formula	case	method	remark	result
reaction Co(iPr-dad)2* → Co(CH3CH(CH3)NCHCNCH(CH3)CH3)(iPr-dad)* + H* on Si-terminated CoSi2(111)	iPr-dad: 1,4-diisopropyl-1,4-diazabutadiene	RPBE//rev-vdW-DF2	this method puts whole depositions too far uphill; close to its periodic image, so may depend on the cell's size	surface reaction energy ΔE, each adsorbate in its own cell -1.15 eV
the reaction SiHBr* → SiBr* + H* on Si-terminated TaSi2(10-12)	-	RPBE//rev-vdW-DF2	not checked against measurements; the surface itself rearranges	surface reaction energy ΔE, each adsorbate in its own cell -0.23 eV
SiH3Cl* → SiH2Cl* + H* on Si-terminated tetragonal MoSi2(112) with 16.9 preadsorbed Si atoms/nm²	1.24 nm² cell	optB88-vdW//rev-vdW-DF2	not checked against measurements; the surface itself rearranges; the layer rearranges into a lower form than its reference; the layer has a lower arrangement that the search missed	surface reaction energy ΔE, each adsorbate in its own cell -1.30 eV
reaction MoCp(CO)2(NO)* → MoCp(CO)2* + NO* on Mo(110)	-	RPBE//rev-vdW-DF2	this method puts whole depositions too far uphill	surface reaction energy ΔE, each adsorbate in its own cell -0.38 eV
fluorosilicate glass (SiOF) with 7% F (modelled as Si36F8O68)	reaction Si-O + NH3 → Si-NH2 + H-O of one molecule with one Si-O bond, lowest found in a search over such bonds	r2SCAN on r2SCAN+rVV10 geometries	the same calculation in r2SCAN+rVV10 missed its lab check on reaction energies; the glass is a bond-switching model	overall reaction energy from the free gas molecule and guest-free glass to the product (negative if downhill) 0.15 eV
elementary step AlHCl2* → AlCl2* + H* at the Al/Ni-terminated (110) surface of NiAl	-	rev-vdW-DF2	this method puts whole depositions too far uphill	surface reaction energy ΔE, each adsorbate in its own cell -0.12 eV
the reaction SiHI* → SiI* + H* on Ru/Si-terminated CsCl-type RuSi(110)	-	rev-vdW-DF2	not checked against measurements	surface reaction energy ΔE, each adsorbate in its own cell 0.00 eV
a-SiO2 with a surface OH coverage of 4.1 per nm²	reaction C2H3O2* + H2O → AcOH + OH* at a full inhibitor layer of acetic acid (bound by AcOH + OH* → C2H3O2* + H2O; 3.4 per nm²), 1.45 nm² cell	optB88-vdW//r2SCAN+rVV10	r2SCAN+rVV10 missed its lab check on layers' densities and losses; one patch of a glass that a learned potential made; the slab has a lower form	adsorbed-product state energy with respect to the isolated reactants -0.54 eV; reaction energy including product desorption, relative to the separated reactants 0.23 eV; energy required to desorb the gaseous product 0.77 eV
the reaction CCN* → C2* + N* on Al-terminated θ-CuAl2(001)	-	rev-vdW-DF2	not checked against measurements	surface reaction energy ΔE, each adsorbate in its own cell -0.15 eV
clean W(110) surface	reaction MoCl5 → MoCl4* + Cl* at a full inhibitor layer of trimethoxy(propyl)silane (bound by Si(nPr)(OMe)3 → SiC5H13O2* + CH2O* + ½ H2; 2.0 per nm²), less one molecule per cell,, 1.48 nm² cell	optB88-vdW//r2SCAN+rVV10	not checked against measurements; other bonds change too; the reference layer relaxed to a lower form	adsorbed-product state energy with respect to the isolated reactants -6.14 eV
clean Ru(0001) surface	reaction MoO2Cl2 → MoO2Cl* + Cl* at a full inhibitor layer of aniline (bound by aniline → C6H6N* + ½ H2; 1.9 per nm²), less one molecule per cell,, 1.57 nm² cell	optB88-vdW//r2SCAN+rVV10	not checked against measurements	adsorbed-product state energy with respect to the isolated reactants -3.42 eV
elementary step N(CH3)3* + * → CH3N(CH2)CH3* + H* on Cu(111)	-	optB88-vdW//rev-vdW-DF2	not checked against measurements	surface reaction energy ΔE, each adsorbate in its own cell 0.81 eV
Si(111), with one H on each top Si atom	etch step (*Si)SiHF2 → *SiH + SiF2(g) (SiF2 leaving), 1.15 nm² cell	rev-vdW-DF2//r2SCAN+rVV10	not checked against measurements	energy of reaction to the adsorbed products, desorption energy not included 1.28 eV
organosilicate glass (SiCOH) with two methyl groups to three Si (modelled as Si27C18O45H54)	reaction Si-O + HCl → Si-Cl + H-O of one molecule with one Si-O bond, at one 1.65 Å bond picked for a low transition state, with the attacked Si bonded to 3 O and 1 C, and the leaving O to 2 Si at an angle of 127° to the bond	r2SCAN on r2SCAN+rVV10 geometries	the same calculation in r2SCAN+rVV10 missed its lab check on reaction energies; the glass is a bond-switching model	overall reaction energy from the free gas molecule and guest-free glass to the product (negative if downhill) 0.22 eV
reaction Ti(CH3NCH2)(N(CH3)2)3* → Ti(N(CH3)2)3* + CH3NCH2* on Si-terminated C49-TiSi2(021) (axes a < c < b)	-	optB88-vdW//rev-vdW-DF2	this method puts whole depositions too far uphill	surface reaction energy ΔE, each adsorbate in its own cell -0.10 eV
amorphous Si3N4 with 4.3×10¹⁴ cm⁻² NH2 and 4.3×10¹⁴ cm⁻² NH	reaction N-H* + HfCpCl3 → N-HfCl3* + CpH (HfCpCl3 = trichloro(cyclopentadienyl)hafnium), 1.16 nm² cell	rev-vdW-DF2//r2SCAN+rVV10	not checked against measurements; its edge-sharing tetrahedra may be unusually reactive; one patch of a glass that a learned potential made; the slab has a lower form	adsorbed-product state energy with respect to the isolated reactants -0.60 eV; reaction energy including product desorption, relative to the separated reactants -0.20 eV; energy required to desorb the gaseous product 0.40 eV
RuF2_ads → RuF_ads + F_ads on aluminum-terminated RuAl(100)	-	optB88-vdW//rev-vdW-DF2	this method puts whole depositions too far uphill	surface reaction energy ΔE, each adsorbate in its own cell -0.40 eV
Re(0001) with a terrace Cl coverage of 1.0 nm⁻²	etch step *ReCl3 + *Cl → ReCl4(g) (the Re is an adatom, and takes Cl from the terrace), 1.05 nm² cell	r2SCAN+rVV10	not checked against measurements; the open-shell product is less sure	reaction energy including product desorption 6.05 eV; ΔE_des of the gaseous product 5.46 eV
reaction Mo((CH3)3CN)2* → Mo(CH3C(CH2)(CH3)N)((CH3)3CN)* + H* on Si-terminated Mo3Si(110)	-	r2SCAN+rVV10//rev-vdW-DF2	this method puts whole depositions too far uphill	surface reaction energy ΔE, each adsorbate in its own cell 0.48 eV
surface reaction NH3* → NH2* + H* on the (111) face of iridium at an initial methylcyclopentadienyl (MeCp) coverage of 1.9 nm⁻²	1.61 nm² cell	rev-vdW-DF2	not checked against measurements	surface reaction energy ΔE, each adsorbate in its own cell 0.18 eV
the reaction NbF5* → NbF4* + F* on Si-terminated NbSi2(10-12)	-	RPBE//rev-vdW-DF2	this method puts whole depositions too far uphill	surface reaction energy ΔE, each adsorbate in its own cell -1.14 eV
the reaction CHC* → C2* + H* on Al-terminated Al3Ti(110)	-	r2SCAN+rVV10//rev-vdW-DF2	not checked against measurements	surface reaction energy ΔE, each adsorbate in its own cell 0.54 eV
SiF3N(CH3)2* → N(CH3)2* + SiF3* over the Si-terminated (011) facet of IrSi (b < a < c)	-	rev-vdW-DF2	not checked against measurements	surface reaction energy ΔE, each adsorbate in its own cell -0.77 eV
step with initial state CH* and final state C* + H* on Ni (111)	-	rev-vdW-DF2	not checked against measurements	surface reaction energy ΔE, each adsorbate in its own cell 0.43 eV